Calculated properties

DFT (PBEsol) gives Co2Pt3Ni (C2/m) (ε_biax = -1% in the (001) plane) a lattice parameter a of 13.57 Å, a unit-cell parameter b of 2.641 Å, a c of 4.528 Å, a calculated density of 16.33 g/cc, an average nearest-neighbor distance of 2.572 Å and a distance from cobalt to the closest atom in its first coordination shell of 2.554 Å. r2SCAN meta-GGA gives ZrTiSiGe (Pmmm) (+2% [001] uniaxial strain) a lattice parameter a of 3.761 Å, a unit-cell parameter b of 3.802 Å, a c of 4.842 Å, a calculated density of 5.751 g/cc, an average nearest-neighbor distance of 2.674 Å and a distance from titanium to the closest atom in its first coordination shell of 2.674 Å. DFT (PBE) gives SnWS4 (Imma) (+0.5% biaxial strain in the (001) plane) a lattice parameter a of 6.810 Å, a unit-cell parameter b of 7.816 Å, a c of 10.81 Å, a calculated density of 4.975 g/cc, an average nearest-neighbor distance of 2.447 Å and a distance from sulfur to the closest atom in its first coordination shell of 2.377 Å. DFT (PBE) predicts that MgMnSe2 (P-4m2) (at 0.5 GPa) has a lattice parameter a of 4.162 Å, a c of 5.889 Å, a calculated density of 3.861 g/cc, an average nearest-neighbor distance of 2.534 Å, a distance from selenium to the closest atom in its first coordination shell of 2.518 Å and a d_max from Se to its first coordination shell of 2.581 Å.